DFT results

[GAM] V4MnIr5 (P4/mmm) (remark: doubtful): E_form = -0.4 eV atom⁻¹
[HISS] LiCN (Pnma): computed widest band gap in the vicinity of the Fermi level = 8.303 eV, computed gap between the highest occupied and lowest unoccupied levels = 8.303 eV
[DFT-r2SCAN] monoclinic PbS (P2_1/m), Al_Pb (6-fold site), 1 out of 16: substitution energy = -0.4 eV
[MACE-MPA-0 (machine-learned potential)] In6Ga2As5Sb3 (Pm), Sn substituting for As (site 3 of 5), 1 in 10: substitution energy = 0.6 eV
[DFT-PBEsol] Al3GaN3Sb, v_Sb (q = 0) in a sheet, 32 atoms/cell (remark: doubtful): density of states N(E) averaged over approximately EF ± 0.4 eV = 0.155 states/eV per atom
[DFT-PBEsol] tetragonal BiGaSn6 (P4/mmm): mass density = 7.900 g cm⁻³, mean nearest-neighbour (NN) spacing = 3.234 angstrom, length of lattice vector a = 4.875 angstrom, unit cell dimension c = 8.765 angstrom, mean Sn–neighbor distance (12 nearest neighbors) = 3.335 angstrom
[DFT-PBEsol] LaAg4Zn (F-43m), Sm substituting for La, 1 in 4: length of lattice vector a = 7.783 angstrom, average distance from the dopant site to its 16 nearest neighbors = 3.245 angstrom, per-atom volume change ΔV/V0 = -0.327 %
[DFT-PBEsol] LaCoNi (P-6m2), Au substituting for Co, 1 in 8: density of states N(E) averaged over approximately EF ± 0.4 eV = 1.020 states/eV per atom